First-principles data

Compound & Theory & Result \\
\hline
Pm-3m KHgF3(110) on Fm-3m SnTe(110) & r2SCAN+rVV10 with HSE06 band edges & valence band offset ΔEv (positive if lower in SnTe) -2.29 eV; conduction band offset ΔEc (positive if lower in SnTe) -0.373 eV \\
film of La3TaO7(100) on SrTiO3(100), fit 2 & r2SCAN+rVV10 & ideal work of separation 1.88 J m-2; minimum atom–atom distance between film and substrate 1.91 Å; interface dipole (ID) -2.96 eV \\